DFT results

r2SCAN+D3(BJ) gives the neutral Vac<sub>Sb</sub> defect (site 5 of 5) in In<sub>4</sub>Ga<sub>4</sub>As<sub>3</sub>Sb<sub>5</sub> in No. 25 (32-atom supercell, referenced to the pure elements) (remark: doubtful) a formation energy of 2.57 eV.